Calculated properties

Formula	System	Theory	Remark	Total electron impact ionisation cross-section at 70 eV [Å²]	Total electron impact ionisation cross-section at 100 eV [Å²]	Total electron impact ionisation cross-section at 200 eV [Å²]	Total electron impact ionisation cross-section at 500 eV [Å²]	Total electron impact ionisation cross-section at 1000 eV [Å²]
gaseous HfCpBr3	name: tribromo(cyclopentadienyl)hafnium	binary-encounter-Bethe (BEB) theory on Hartree-Fock orbitals with an ωB97M-V threshold	not checked against measurements; Hartree-Fock's electronic state may differ from DFT's	25.2	24.1	18.6	10.7	6.42
gaseous AlMe3(NMe3)	name: trimethyl(trimethylamine)aluminium	binary-encounter-Bethe (BEB) theory on Hartree-Fock orbitals with an ωB97M-V threshold	not checked against measurements	22.8	22.0	17.2	9.96	6.00
gaseous MoO2Cl(NEt2)	name: chloro(diethylamido)dioxomolybdenum	binary-encounter-Bethe (BEB) theory on Hartree-Fock orbitals with an ωB97M-V threshold	not checked against measurements; Hartree-Fock's electronic state may differ from DFT's	20.4	20.5	16.9	10.2	6.25
gaseous SbF2	name: antimony difluoride	binary-encounter-Bethe (BEB) theory on Hartree-Fock orbitals with an ωB97M-V threshold	not checked against measurements	5.42	5.50	4.68	2.93	1.83
gaseous Ni(PF3)2	name: bis(trifluorophosphine)nickel	binary-encounter-Bethe (BEB) theory on Hartree-Fock orbitals with an ωB97M-V threshold	not checked against measurements; its ionization threshold is unsure; Hartree-Fock's electronic state may differ from DFT's	12.1	13.2	12.6	8.67	5.64
gaseous RhBr(CO)3	name: bromotricarbonylrhodium	binary-encounter-Bethe (BEB) theory on Hartree-Fock orbitals with an ωB97M-V threshold	not checked against measurements; Hartree-Fock's electronic state may differ from DFT's	15.9	15.9	13.3	8.15	5.03
gaseous PhOMe	name: anisole	binary-encounter-Bethe (BEB) theory on Hartree-Fock orbitals with an ωB97M-V threshold	not checked against measurements	16.4	16.1	13.0	7.70	4.69
gaseous WCl5(NEtMe)	name: pentachloro(ethylmethylamido)tungsten	binary-encounter-Bethe (BEB) theory on Hartree-Fock orbitals with an ωB97M-V threshold	not checked against measurements; Hartree-Fock's electronic state may differ from DFT's	28.4	27.6	21.8	12.7	7.71
gaseous FeI2	name: iron diiodide	binary-encounter-Bethe (BEB) theory on Hartree-Fock orbitals with an ωB97M-V threshold	not checked against measurements; its ionization threshold is unsure; Hartree-Fock's electronic state may differ from DFT's	13.2	12.2	9.14	5.24	3.17
gaseous Fe(C2H4)(CO)4	name: tetracarbonyl(ethylene)iron	binary-encounter-Bethe (BEB) theory on Hartree-Fock orbitals with an ωB97M-V threshold	not checked against measurements; its ionization threshold is unsure; Hartree-Fock's electronic state may differ from DFT's	16.8	17.5	15.3	9.75	6.12
gaseous InMe2(CF3)	name: dimethyl(trifluoromethyl)indium	binary-encounter-Bethe (BEB) theory on Hartree-Fock orbitals with an ωB97M-V threshold	not checked against measurements	13.3	13.6	11.8	7.48	4.70
gaseous HfF2	name: hafnium difluoride	binary-encounter-Bethe (BEB) theory on Hartree-Fock orbitals with an ωB97M-V threshold	not checked against measurements; Hartree-Fock's electronic state may differ from DFT's; the spin-orbit correction may lower a closed shell slightly too much	6.13	6.13	5.19	3.26	2.04
gaseous SiCl(NMe2)	name: chloro(dimethylamido)silicon	binary-encounter-Bethe (BEB) theory on Hartree-Fock orbitals with an ωB97M-V threshold	not checked against measurements	13.8	13.2	10.3	5.94	3.57
gaseous 1,3,5-C6H3F3	name: 1,3,5-trifluorobenzene	binary-encounter-Bethe (BEB) theory on Hartree-Fock orbitals with an ωB97M-V threshold	not checked against measurements	12.4	12.8	11.0	6.93	4.33
gaseous Ge(SiMe3)Cl3	name: trichloro(trimethylsilyl)germane	binary-encounter-Bethe (BEB) theory on Hartree-Fock orbitals with an ωB97M-V threshold	not checked against measurements	23.3	22.4	17.3	9.91	5.94
gaseous SnMeI3	name: triiodo(methyl)tin	binary-encounter-Bethe (BEB) theory on Hartree-Fock orbitals with an ωB97M-V threshold	not checked against measurements	21.3	19.5	14.2	7.80	4.60
gaseous PMe2(OSiMe3)	name: dimethyl(trimethylsiloxy)phosphine	binary-encounter-Bethe (BEB) theory on Hartree-Fock orbitals with an ωB97M-V threshold	not checked against measurements	22.0	21.4	16.8	9.79	5.91
gaseous HfCl(NH2)3	name: triamidochlorohafnium	binary-encounter-Bethe (BEB) theory on Hartree-Fock orbitals with an ωB97M-V threshold	not checked against measurements; Hartree-Fock's electronic state may differ from DFT's	14.8	14.4	11.6	6.82	4.14
gaseous TeH(NCO)	name: hydrido(isocyanato)tellurium	binary-encounter-Bethe (BEB) theory on Hartree-Fock orbitals with an ωB97M-V threshold	not checked against measurements	8.97	8.71	6.92	4.07	2.47
gaseous BFI2	name: fluorodiiodoborane	binary-encounter-Bethe (BEB) theory on Hartree-Fock orbitals with an ωB97M-V threshold	not checked against measurements	12.1	11.3	8.54	4.86	2.92
gaseous CrO	name: chromium monoxide	binary-encounter-Bethe (BEB) theory on Hartree-Fock orbitals with an ωB97M-V threshold	not checked against measurements; Hartree-Fock's electronic state may differ from DFT's	4.72	4.76	4.11	2.65	1.68
gaseous IrCl(OH)	name: chloro(hydroxo)iridium	binary-encounter-Bethe (BEB) theory on Hartree-Fock orbitals with an ωB97M-V threshold	not checked against measurements; its ionization threshold is unsure; Hartree-Fock's electronic state may differ from DFT's	9.56	9.49	7.80	4.72	2.90
gaseous WO(OMe)	name: methoxooxotungsten	binary-encounter-Bethe (BEB) theory on Hartree-Fock orbitals with an ωB97M-V threshold	not checked against measurements; Hartree-Fock's electronic state may differ from DFT's	10.0	10.0	8.31	5.07	3.12
gaseous SeH(NEtMe)	name: (ethylmethylamido)hydridoselenium	binary-encounter-Bethe (BEB) theory on Hartree-Fock orbitals with an ωB97M-V threshold	not checked against measurements	14.6	14.1	11.0	6.36	3.83